Simulation summary

[DFT-r2SCAN] Mg₂Rh₃In₅ (space group #15): electrons per atom (filled shells, Rh 4d) = 8.6, band centre from the Fermi level (filled shells, Rh 4d) = -2.37 eV, electrons per atom (filled shells, In 5s) = 1.1, band centre from the Fermi level (filled shells, In 5s) = -5.94 eV, electrons per atom (filled shells, In 5p) = 2.2, band centre from the Fermi level (filled shells, In 5p) = -3.45 eV
[DFT-r2SCAN] Hf₄NiAuP₂ (space group #6): electrons per atom (filled shells, P 3p) = 3.8, band centre from the Fermi level (filled shells, P 3p) = -4.63 eV
[DFT-r2SCAN] Zr₄IrSi (space group #124): states at Fermi level with spin-orbit coupling = 1.05 per eV per atom, cohesive energy with spin-orbit coupling = 6.29 eV/atom
[DFT-HSE06] Sr₂Cu₂GaAlO₇ (space group #46): theoretical least direct gap = 3.60 eV
[r²SCAN+rVV10] CsNdTe2 (space group R-3m): distance to the next valence band = 0.00 eV
[DFT-HSE06] RaSrBr4 (space group R-3m): theoretical band gap = 5.30 eV
[DFT-r2SCAN] Ti₂CoRhAs₂ (space group #6): gap slope with pressure = 4.6 meV/GPa, theoretical gap slope with log volume = -0.79 eV, theoretical least direct gap slope with log volume = -0.36 eV, hydrostatic bulk modulus = 172 GPa
[DFT-r2SCAN] Zr₄GaP (space group #124) (remark: metallic, and in good metals electrons carry most of the heat): bulk over shear modulus = 1.52, longitudinal sound speed = 5.96 km/s, transverse sound speed = 3.53 km/s, mean sound speed = 3.91 km/s, Debye temperature = 433 K, minimum lattice thermal conductivity = 1.0 W/(m K)
[r²SCAN+rVV10] GaCrSe₃ (space group #36): hole mass (along b) = 0.42 m_e, hole mass (along c) = 1.3 m_e, hole mass (along a) = 1.6 m_e
[r²SCAN+rVV10] Hf2PS2 (space group R-3m): colour CIELAB (L*) = 66, colour CIELAB (a*) = 16, colour CIELAB (b*) = 17, colour CIELAB (C*) = 23
[r²SCAN+rVV10] Rb₂Ca₂US₆ (space group #12): nearest neighbours (U–S) = 2.56 Å, nearest neighbours (Ca–S) = 2.82 Å, nearest neighbours (Rb–S) = 3.30 Å
[r²SCAN+rVV10] Ti2TaSe6 (space group P-31m): states at Fermi level with spin-orbit coupling = 0.41 per eV per atom
[DFT-HSE06] LiP₄N₇ (space group #31): theoretical band gap = 5.73 eV
[DFT-r2SCAN] LaPd (space group Pnma): energy of formation = -0.84 eV per atom [measured: LaPd (Cmcm): formation enthalpy -150 kJ/mol (298 K, high temperature calorimetry)]
[DFT-r2SCAN] Mg₆Cu₁₆Si₇ (space group #225): bulk modulus = 123 GPa
[DFT-r2SCAN] YScN₂ (space group #123): elastic constant (C11) = 377 GPa, elastic constant (C12) = 83.9 GPa, elastic constant (C13) = 95.2 GPa, elastic constant (C33) = 373 GPa, elastic constant (C44) = 148 GPa, elastic constant (C66) = 133 GPa
[r²SCAN shifted to the HSE06 gap] LiCuThSe3 (space group Cmcm): refractive index at 589 nm (along a) = 2.94, refractive index at 589 nm (along b) = 2.78, refractive index at 589 nm (along c) = 2.95
[DFT-r2SCAN] SrSnS₃ (space group #63): electron mass (along a) = 0.16 m_e, electron mass (along b) = 0.19 m_e, electron mass (along c) = 0.28 m_e
[DFT-r2SCAN] TaPd₉Ga₂ (space group #123): theoretical band gap with spin-orbit coupling = 0.00 eV
[DFT-r2SCAN] Ca₂Co₂GeC (space group #71): electrons per atom (filled shells, Co 3d) = 8.0, band centre from the Fermi level (filled shells, Co 3d) = -1.92 eV, electrons per atom (filled shells, Ge 4s) = 1.6, band centre from the Fermi level (filled shells, Ge 4s) = -9.00 eV, electrons per atom (filled shells, Ge 4p) = 3.5, band centre from the Fermi level (filled shells, Ge 4p) = -2.96 eV
[r²SCAN shifted to the HSE06 gap] MgHgS2 (space group Cm): refractive index at long wavelengths = 2.34, electronic permittivity = 5.45, refractive index at 589 nm = 2.62, birefringence at long wavelengths = 0.020, birefringence at 589 nm = 0.148, onset of direct absorption at 1 per μm = 2.12 eV
[DFT-r2SCAN] Rh₂Ga₁₃ (space group #2): volume = 17.4 Å³ per atom
[DFT-r2SCAN] Nb₄ZnC₂ (space group #63): elastic constant (C44) = 96.6 GPa, elastic constant (C55) = 143 GPa, elastic constant (C66) = 174 GPa
[DFT-HSE06] Tb5DyN6 (space group C2/m) (remark: 4f levels left out): theoretical band gap = 0.80 eV